First-principles data

SevenNet-l3i5 (machine-learned potential) gives rock-salt BaSe (110) (18.9 Å thick film) a surface energy per unit area of 0.5 J/m2.
PBEsol predicts that Ba3 Si8 Sr1 (R32) has a lattice parameter along the a axis of 9.367 Å and a unit cell dimension c of 11.56 Å.
PBEsol predicts that Pb5 Se4 Te1 (100) (C2/m) (18.9 Å thick film) has a surface energy per unit area of 0.4 J/m2.
r2SCAN predicts that B27 FeB (010) (4.4 Å thick film) has a DOS within ~0.2 eV of EF of 0.541 states/eV per atom, a spin polarization near the Fermi level of -46.77 % and a largest local magnetic moment (spin contribution) of 2.179 μ_B.
AM05 predicts that Ga2 In1 P3 (P6_3mc) has a calculated minimum vertical band gap of 0.933 eV.
rev-vdW-DF2 predicts that a sheet of Sn2MgO3 (Cmme) (2 layers) has a conduction band minimum below the vacuum level of 3.7 eV.
MACE-MPA-0 (machine-learned potential) predicts that a neutral vacancy on the nitrogen sublattice (site 8 of 8) in Ge3 N8 Si2 Sn1 (Pm) (28-atom simulation cell, with respect to the elemental phases) has an E_f of 2.1 eV.
PET-OMAD-S (machine-learned potential) gives trirutile MgTa2O6 (001) (13.8 Å thick film) a surface energy per unit area of 2.2 J/m2.
LDA gives the (11-20) surface of Si3C (R3m) (6.6 Å film) a WF of 5.0 eV.
LDA gives La1 O1 S1 (110) (Cmce) (10.7 Å thick film) a conduction band minimum below the vacuum level of 1.9 eV.
MACE-MPA-0 (machine-learned potential) predicts that ScPO4 (I-4) has a formation energy from the elements of -3.0 eV atom⁻¹.
PBEsol gives Pb1 Se2 Sn1 (R-3m) a lattice parameter along the a axis of 4.253 Å, a unit cell dimension c of 20.86 Å, a mass density of 7.379 g/cm³, a mean nearest-neighbor separation of 2.992 Å and a shortest interatomic distance d_min of 2.975 Å.
PET-OMat-S (machine-learned potential) gives the (100) surface of Pt2GeSi (Pmn21) (7.3 Å film) a surface energy per unit area of 1.2 J/m2.
r2SCAN+rVV10 gives GeSb2Se2Te2 (R3m) (remark: doubtful) an effective mass of electrons of 0.18 m₀.
PBE predicts that α-Al2O3 (10-11) (6.0 Å thick film) has a mean nearest-neighbor separation of 1.823 Å, a film thickness measured between the outermost atomic centers of 4.178 Å and a shortest interatomic distance d_min of 1.804 Å.
PBEsol gives a neutral Cd vacancy in MgCdZn2S4 (Amm2) (32-atom cell, from the pure elements) an E_f of 3.9 eV.